Computed values

- NH2/NH-terminated β-Si3N4(0001) (6.0 NH2 nm⁻², 6.0 NH nm⁻²), band of the scissor of NH2 bonded to Hf and Si (one mode per cell) at the reacting site after the step N-Hf(NH2)(NMe2)2* + NH3 → N-Hf(NH2)2(NMe2)* + HNMe2 (earlier: Hf(NMe2)4 binds at N-H and loses NMe2 as HNMe2, then NH3 replaces the grafted group's NMe2 with NH2, releasing HNMe2), lateral cell size 1.5 nm²: rev-vdW-DF2 (remark: not checked against measurements; the product may have lower forms) surface-normal component of the infrared intensity per cell 2.7 km/mol
- InGaZnO4 (amorphous, surface OH: 6.9 nm⁻²), band of the rock of CH2 bonded to C and N (mixed with the rock of CH3 bonded to C; the lower in wavenumber of 2 such; 2 modes per cell) at the reacting site before the step O-SiH2(NEt2)* + H2O → O-SiH2(OH)* + HNEt2 (earlier: SiH2(NEt2)2 binds at O-H and loses NEt2 as HNEt2), lateral cell size 1.2 nm²: DFT (PBEsol) (remark: not checked against measurements; one small patch, and a learned potential made the glass; rough, from few k-points) IIR per cell (in-plane, x + y) 17 km/mol
- hydroxylated hexagonal La2O3(0001) surface with 10.0 OH/nm², band of the antisymmetric La-O stretch of O bonded to Hf and three La (one mode per cell) at the reacting site after the step O-H* + O-HfCl3* → (O)2HfCl2* + HCl (earlier: HfCl4 binds at O-H and loses Cl as HCl), lateral cell size 1.2 nm²: DFT (PBEsol) (remark: not checked against measurements; one of several forms of this termination; the product may have lower forms; rough, from few k-points) IIR per cell (in-plane, x + y) 8.4 km/mol
- SiO2 (amorphous, surface OH: 4.1 nm⁻²), band of the scissor of CH2 bonded to C and N (mixed with the antisymmetric deformation of CH3 bonded to C; antisymmetric deformation of CH3 bonded to N; the lower in wavenumber of 2 such; one mode per cell) at the reacting site before the step O-H* + (O)2Hf(NEtMe)2* → (O)3Hf(NEtMe)* + HNEtMe (earlier: Hf(NEtMe)4 binds at O-H and loses NEtMe as HNEtMe, then the grafted group loses NEtMe as HNEtMe to another O-H), lateral cell size 1.5 nm²: DFT (PBEsol) (remark: not checked against measurements; one small patch, and a learned potential made the glass; rough, from few k-points) IIR per cell (in-plane, x + y) 0.8 km/mol
- otherwise H-passivated (111) surface of Si, band of the bend of SiH bonded to three Si (4 modes per cell) at the reacting site after the step SiHCl3(g) → SiHCl2* + Cl* (at two neighbouring top atoms (bare Si and bare Si)), lateral cell size 1.2 nm²: rev-vdW-DF2 (remark: not checked against measurements; the product may have lower forms) surface-normal component of the infrared intensity per cell 0.1 km/mol
- HfO2 (amorphous, surface OH: 6.7 nm⁻²), band of the antisymmetric Hf-O stretch of O bonded to two Hf (one mode per cell) at the reacting site before the step O-HfCl3* + H2O → O-HfCl2(OH)* + HCl (earlier: HfCl4 binds at O-H and loses Cl as HCl), lateral cell size 1.2 nm²: DFT (PBEsol) (remark: not checked against measurements; one small patch, and a learned potential made the glass; rough, from few k-points) IIR per cell (in-plane, x + y) 920 km/mol
- bare α-Al2O3(0001), band of the symmetric C-H stretch of CH3 bonded to Si (2 modes per cell) at the reacting site after the step SiMe2(NMe2)2 → SiMe2(NMe2)* + NMe2*, 1.4 nm² cell: DFT (PBEsol) (remark: not checked against measurements; other bonds also changed, which the equation doesn't show; the product may have lower forms) surface-normal component of the infrared intensity per cell 12 km/mol
- bare Ta(110), band of the bend of CH bonded to two C and Ta (mixed with the C-C stretch of CH bonded to two C and Ta; bend of CH bonded to two C and two Ta; the higher in wavenumber of 2 such; one mode per cell) at the reacting site after the step RuCp2 → Ru(C5H5)* + C5H5*, 1.2 nm² cell: r²SCAN+rVV10 (remark: not checked against measurements; the product may have lower forms) surface-normal component of the infrared intensity per cell 0.0 km/mol
- ruthenium(0001) carrying a quarter monolayer of oxygen in hcp hollows, (2×2), band of the umbrella of CH3 bonded to N (mixed with the antisymmetric deformation of CH3 bonded to N; one mode per cell) at the reacting site after the step SiMe3(NMe2) → SiMe3* + NMe2*, lateral cell size 1.0 nm²: r²SCAN+rVV10 (remark: not checked against measurements; the product may have lower forms) surface-normal component of the infrared intensity per cell 0.4 km/mol
- bare Ir(111), band of the Ir-C stretch of CH3 bonded to Al and Ir (one mode per cell) at the reacting site before the step Cl* + AlMe2* → AlMe2Cl (earlier: AlMe2Cl monomer dissociates at its bond to Cl), 1.0 nm² cell: r²SCAN+rVV10 (remark: not checked against measurements) surface-normal component of the infrared intensity per cell 0.7 km/mol
- hydroxylated bixbyite-type In2O3(111) (3.4 bridging OH nm⁻²), band of the symmetric Mo-O stretch of O bonded to In and Mo (one mode per cell) at the reacting site after the step O-H* + MoO2Cl2 → O-MoO2Cl* + HCl, lateral cell size 1.8 nm²: rev-vdW-DF2 (remark: not checked against measurements; the product may have lower forms) surface-normal component of the infrared intensity per cell 81 km/mol
- otherwise H-terminated Si0.25Ge0.75(001)-(2×1), band of the scissor of BH2 bonded to two Si (one mode per cell) at the reacting site after the step B2H6(g) → BH3* + BH3(g) (at the two atoms of one dimer (bare Si and bare Si)), lateral cell size 2.5 nm²: rev-vdW-DF2 (remark: not checked against measurements; the product may have lower forms) surface-normal component of the infrared intensity per cell 13 km/mol